First-principles data

We ran HSE06 ΔSCF on r2SCAN+rVV10 geometries on a surface Ga atom (bonded to 3 O, and to F of the adsorbate; 1.2 Å below the adsorbate-free surface's top heavy atom) beside intact adsorbed WF6 on bare non-crystalline InGaZnO4 (coverage 0.86 per nm²) (remark: its lab check passed, but had no case like this; one small patch, and a learned potential made the glass; partly dissociated, with a bond stretched by over 18%; a bond of the surface opens) and found that its core-level Ga 2p3/2 binding-energy shift (relative to the substrate's own line) is 1.15 eV.
We ran HSE06 ΔSCF on r2SCAN+rVV10 geometries on a surface Ga atom (bonded to 3 As, and to Cl of the adsorbate; 0.3 Å below the adsorbate-free surface's top heavy atom) beside the adsorbed product of the step HfCl4 → HfCl3* + Cl* on clean (110) surface of GaAs (coverage 0.74 per nm²) (remark: its lab check passed, but had no case like this; the product may have lower forms) and found that its core-level Ga 2p3/2 binding-energy shift (relative to the substrate's own line) is 0.15 eV.